Simulation summary

With HSE06 hybrid DFT, we obtain for a Tl_In center in Ag2InBSe4 (I-4) (1/4 substitution) a calculated maximum gap around the Fermi energy of 1.301 eV and a calculated E_gap (HOMO-LUMO) of 1.301 eV.

Calculations on the (110) surface of Ag4CuZn5 (P4/mmm) (4.2 Å film) with HISS yield a WF of 4.38 eV.

With PET-OMat-S (machine-learned potential), we obtain for the ZnGa4Al5 (110) surface (P2/m) (6.1-Å-thick slab) a surface formation energy of 0.62 J/m^2.

Calculations on an atomically thin sheet of Sr2SeBr2 (R-3m) (2-layer slab) with HSE12 yield a calculated minimum vertical band gap of 5.088 eV.

Calculations on a neutral Fe_Pt center (next to 8 Fe and 4 Pt) in Fe5Pt3 (Cmmm) (32-atom host supercell, Pt-rich regime) with r²SCAN+rVV10 yield a formation energy of 1.14 eV.

Calculations on the MgVO3 (010) surface (Cmcm) (20.3-Å-thick slab) with HSE12s yield a net spin moment of 0.20 μB/atom.

Calculations on the HfPtNiZn (100) surface (I-4m2) (9.9-Å-thick slab) with r2SCAN meta-GGA yield an average nearest-neighbour interatomic distance of 2.647 angstrom, a slab thickness d between the centres of the outermost atoms of 8.282 angstrom and a shortest interatomic distance d_min of 2.526 angstrom.

Calculations on Ge substituting for O (site 1 of 2) in Al2O3 (Pbcn) (1 in 24) with HSE06 hybrid DFT yield a length of lattice vector a of 6.906 angstrom, a unit cell dimension b of 4.907 angstrom, a unit-cell parameter c of 5.369 angstrom, an average distance from the dopant site to its 4 nearest neighbors of 2.291 angstrom and a relative variation of the volume per atom of 9.932 %.